Within PBEsol, the (100) surface of InBAlAs3 in Imm2 (7.6 Å film) is found to have a surface energy γ of 0.6 J/m^2.
The (11-20) surface of Ni3N in P6322 (9.2 Å film) was studied in PBEsol (remark: doubtful: it includes the strain energy of another functional's geometry), where its surface energy γ equals 2.4 J/m^2.
the (11-20) hexagonal CaIn₂P₂ surface in P6₃/mmc (thickness t = 6.0 Å) was studied in SevenNet-0+D3(BJ) (machine-learned potential), where its surface energy γ equals 0.9 J/m^2.
Within PBE, the (010) surface of Sb2SeTe2 in Cm (6.3 Å film) is found to have a surface energy γ of 0.3 J/m^2.
Within LDA, the (001) tetragonal Ta₂NbC₃ surface in I4/mmm (thickness t = 20.2 Å) (remark: doubtful: it includes the strain energy of another functional's geometry) is found to have a surface energy γ of 1.9 J/m^2.
Within PBEsol, the (001) surface of BaSi in Cmcm (22.5 Å film) is found to have a surface energy γ of 0.6 J/m^2.
Within r2SCAN, the (110) face of NaCl (sodium chloride) (thickness t = 4.0 Å) (remark: doubtful: it includes the strain energy of another functional's geometry) is found to have a surface energy γ of 0.3 J/m^2. Measurements on NaCl (Fm-3m) find a surface energy of 0.3 J/m² (in air, splitting).
The (11-20) surface of Y3Si2I in P-3m1 (8.3 Å film) was studied in PBEsol, where its surface energy γ equals 1.2 J/m^2.
Within r2SCAN, the (10-10) trigonal HfZr₂CN₂ surface in P-3m1 (thickness t = 11.2 Å) (remark: doubtful: it includes the strain energy of another functional's geometry) is found to have a surface energy γ of 2.8 J/m^2.
Within PBEsol, the (11-20) surface of Al2Ni in P-3m1 (9.7 Å film) is found to have a surface energy γ of 1.6 J/m^2.
the (11-20) trigonal Ga₂AlPAs₂ surface in P3m1 (thickness t = 6.0 Å) was studied in PBEsol, where its surface energy γ equals 0.8 J/m^2.
Within PET-OMat-S (machine-learned potential), the (110) tetragonal CrTiHfN₃ surface in I4mm (thickness t = 8.6 Å) is found to have a surface energy γ of 1.0 J/m^2.
Within r2SCAN+rVV10, the (100) monoclinic PtNiAl₂ surface in P2₁ (thickness t = 14.2 Å) (remark: doubtful: it includes the strain energy of another functional's geometry) is found to have a surface energy γ of 2.0 J/m^2.
Within PBE, the (11-20) trigonal SnGe₂SeTe₂ surface in P3m1 (thickness t = 8.5 Å) is found to have a surface energy γ of 0.2 J/m^2.
the (100) tetragonal CdHg₄Te₅ surface in I-4m2 (thickness t = 7.1 Å) was studied in PBE, where its surface energy γ equals 0.2 J/m^2.
Within PET-OMat-S (machine-learned potential), the (001) face of orthorhombic CrB (chromium monoboride) in Cmcm (thickness t = 11.6 Å) is found to have a surface energy γ of 3.9 J/m^2.
the (010) orthorhombic ZrTi₇N₄ surface in Amm2 (thickness t = 10.5 Å) was studied in PBE, where its surface energy γ equals 2.3 J/m^2.
Within PET-OMat-S (machine-learned potential), the (001) face of tetragonal HfZrO₄ (HZO) in P-42₁m (thickness t = 12.9 Å) is found to have a surface energy γ of 1.6 J/m^2.
Within LDA, the (100) face of monoclinic MgSiO₃ (magnesium metasilicate) in C2/m (thickness t = 12.3 Å) (remark: doubtful: it includes the strain energy of another functional's geometry) is found to have a surface energy γ of 0.5 J/m^2.
the (11-20) hexagonal CaCuP surface in P6₃/mmc (thickness t = 8.1 Å) was studied in PBE, where its surface energy γ equals 1.0 J/m^2.
the (11-20) rhombohedral CoCu surface in R-3m (thickness t = 7.5 Å) was studied in PBE+rVV10L (remark: doubtful: it includes the strain energy of another functional's geometry), where its surface energy γ equals 2.3 J/m^2.
the (110) cubic WFe₂Al surface in Fm-3m (thickness t = 6.2 Å) was studied in MACE-MPA-0 (machine-learned potential) (remark: not the ground state), where its surface energy γ equals 2.3 J/m^2.
The (001) surface of rock-salt HfN in Fm-3m (4.5 Å film) was studied in r2SCAN (remark: doubtful: it includes the strain energy of another functional's geometry), where its surface energy γ equals 1.7 J/m^2.
Within r2SCAN, the (100) surface of beta-SrSi2 in I41/amd (4.4 Å film) (remark: doubtful: it includes the strain energy of another functional's geometry) is found to have a surface energy γ of 0.9 J/m^2.